Simulation summary

With PBEsol, we obtain for a (010) film of Ni3AsS (about 13 Å thick (on the ordered crystal's own axes), with Te for the outermost S) a mean nearest-neighbor separation of 2.263 Å, a thickness d from the bottommost to the topmost atom of 12.02 Å and a first-neighbor distance from a substitutional site to the film's host atoms of 2.494 Å.

With HSE06, we obtain for the (010) facet of V$_9$Ir (C2/m) (film thickness 8.4 Å) a WF of 4.86 eV.

Calculations on the (100) facet of Au$_2$SnBi (Pmmn) (film thickness 11.0 Å) with r²SCAN yield a specific surface energy of 0.62 J/m².

Calculations on the (100) facet of U$_2$Co$_2$In (P4/mbm) (film thickness 14.6 Å) with PBEsol yield a specific surface energy of 1.90 J/m².